DFT-r2SCAN gives monoclinic Ba2 Ge1 O2 S2 [P2_1/m, #11] a static permittivity of 11.2.
HSE06 + spin-orbit coupling gives negative charge carriers (e⁻) in monoclinic thallium(I) trithiocarbonate [C2/c, #15] a Seebeck coefficient at 600 K (doping 1e+18 per cm³) of -654 μV/K, a Seebeck coefficient at 600 K (doping 1e+19 per cm³) of -456 μV/K, a Seebeck coefficient at 600 K (doping 1e+20 per cm³) of -263 μV/K and a Seebeck coefficient at 600 K (doping 1e+21 per cm³) of -98 μV/K.